At the mBJ level, calcite-type gallium borate (under biaxial strain of +2% in the (10$\bar{1}$0) plane) (remark: doubtful) shows a harmonic average of the effective mass of holes over crystal directions of 1.880 mₑ.